{"formula": "monoclinic BK2LiO3", "sg": "C2, #5", "xc": "r2SCAN+D3(BJ)", "calculated largest eigenvalue gap in the neighborhood of the Fermi level [eV]": 4.625, "calculated energy gap between occupied and unoccupied states [eV]": 4.625}
{"formula": "orthorhombic Hg2MgS3", "sg": "Cmc21, #36", "case": "iodine substituting for sulfur (IS) (next to 3 Hg and 1 Mg), site fraction 1/18", "xc": "HSE", "calculated largest eigenvalue gap in the neighborhood of the Fermi level [eV]": 1.566, "calculated energy gap between occupied and unoccupied states [eV]": 0.000}
{"formula": "monoclinic Ga2S3", "sg": "Cc", "xc": "HSE", "calculated largest eigenvalue gap in the neighborhood of the Fermi level [eV]": 2.947, "calculated energy gap between occupied and unoccupied states [eV]": 2.947, "lab value": "band gap = 3.2 eV"}
{"formula": "KO2Cl", "sg": "Cmcm", "xc": "GW (G₀W₀@r2SCAN)", "calculated largest eigenvalue gap in the neighborhood of the Fermi level [eV]": 5.773, "calculated energy gap between occupied and unoccupied states [eV]": 5.773}